Computed values

Ba1 Be2 P2 (P-3m1) (temperature: 300, grain: 50) was studied in Boltzmann equation in PET-MAD, on a structure that the potential relaxed and DFT didn't, where its κl,avg (grain size 50 nm, 300 K, MLIP-BTE) equals 5.77 W/(m·K).
Within Boltzmann equation in PET-MAD, on a structure that the potential relaxed and DFT didn't, Mg1 O6 W2 (P4_2/mnm) (temperature: 300, grain: 50) is found to have a κl,avg (grain size 50 nm, 300 K, MLIP-BTE) of 5.40 W/(m·K).
Within Boltzmann equation in PET-MAD, on a structure that the potential relaxed and DFT didn't, As9 Ir1 Ru3 Te3 (R3) (temperature: 300, grain: 50) is found to have a κl,avg (grain size 50 nm, 300 K, MLIP-BTE) of 3.44 W/(m·K).
Cu1 Hg1 La1 O4 Sr1 (P2/m) (temperature: 300, grain: 50) was studied in Boltzmann equation in PET-MAD, on a structure that the potential relaxed and DFT didn't, where its κl,avg (grain size 50 nm, 300 K, MLIP-BTE) equals 3.52 W/(m·K).
Within Boltzmann equation in PET-MAD, on a structure that the potential relaxed and DFT didn't, cadmium diarsenide (CdAs2) (I4_122) (temperature: 300, grain: 50) is found to have a κl,avg (grain size 50 nm, 300 K, MLIP-BTE) of 1.68 W/(m·K).
Within Boltzmann equation in PET-MAD, on a structure that the potential relaxed and DFT didn't, As2 Sr1 Th1 (R-3m) (temperature: 300, grain: 50) is found to have a κl,avg (grain size 50 nm, 300 K, MLIP-BTE) of 2.78 W/(m·K).
Ca1 P2 Zn2 (P-3m1) (temperature: 300, grain: 50) was studied in Boltzmann equation in PET-MAD, on a structure that the potential relaxed and DFT didn't, where its κl,avg (grain size 50 nm, 300 K, MLIP-BTE) equals 3.55 W/(m·K).
Ru3 Sb3 Sn4 (Im-3m) (temperature: 300, grain: 50) was studied in Boltzmann equation in PET-MAD, on a structure that the potential relaxed and DFT didn't, where its κl,avg (grain size 50 nm, 300 K, MLIP-BTE) equals 1.78 W/(m·K).